Simulation summary

## gaseous TaCl2Br, name: bromodichlorotantalum
r2SCAN-D4//ωB97X-D3(BJ) results
remark: not checked against measurements
anion VDE: 1.79 eV

## gaseous BCl2(OEt), name: dichloro(ethoxy)borane
r2SCAN-D4//ωB97X-D3(BJ) results
remark: not checked against measurements; the ion is at best metastable
anion VDE: 1.70 eV

## gaseous GaH3(thf), name: trihydrido(tetrahydrofuran)gallium
B2GP-PLYP-D3(BJ)//ωB97X-D3(BJ) results
remark: not checked against measurements; the ion is at best metastable
vertical detachment energy of the anion (weakly bound fragments): 1.13 eV

## gaseous Zr(NEt2)2, name: bis(diethylamido)zirconium
B2GP-PLYP-D3(BJ)//ωB97X-D3(BJ) results
remark: not checked against measurements; spin-contaminated
anion VDE: 0.32 eV